Simulation summary

1. a-InGaZnO4 (cooling rate 3 K/ps), O atom (bonded to 2 Ga and 2 Zn; 2.54 Å from the defect) at an O vacancy holding one H (charge +1; as H on metal; the missing O was bonded to 2 In, 1 Ga and 1 Zn; nearest metals In at 2.1 Å, Zn at 2.2 Å, Ga at 2.2 Å, In at 2.8 Å and Ga at 3.3 Å): DFT-r2SCAN (remark: such values missed their lab check; a learned potential made the glass; includes a lasting rearrangement of the glass) C_Q (e²qQ/h) of ¹⁷O 2.73 MHz, asymmetry parameter of the nuclear quadrupole interaction 0.41